Calculated properties

Task: estimate the r²SCAN+rVV10 result for trigonal I2Ru [P-3m1].
Answer: formation energy -0.08 eV/atom

Task: estimate the r2SCAN result for trigonal Ba3Ga2Ge4 [P31m].
Answer: formation energy -0.62 eV/atom

Q: What does r²SCAN+rVV10 give for orthorhombic Ge2PbTe3 [Cmc2_1]?
A: The formation energy is -0.14 eV/atom.

Q: What does r2SCAN give for trigonal CaOS2Zn2 [P3m1]?
A: The formation energy is -1.70 eV/atom.